First-principles data

Task: estimate the rVV10 result for SbSc3Se2Te4 (space group R3m, No. 160).
Answer: lowest optical phonon frequency at Γ (imaginary shown as negative) 16.76 1/cm

Task: estimate the r²SCAN result for As2AuSb (space group I-42d, No. 122).
Answer: lowest optical phonon frequency at Γ (imaginary shown as negative) 23.52 1/cm

Q: What does PBEsol give for Pt2Ta (space group Immm, No. 71)?
A: The lowest optical phonon frequency at Γ (imaginary shown as negative) is 109.6 1/cm.

Q: What does SG4 give for Rb2SeBr4 (space group I4/mmm) (+1% biaxial strain in the (110) plane)?
A: The lowest optical phonon frequency at Γ (imaginary shown as negative) is 28.08 1/cm, the mean high-frequency relative permittivity is 3.217 and the polarization-averaged long-wavelength refractive index is 1.794.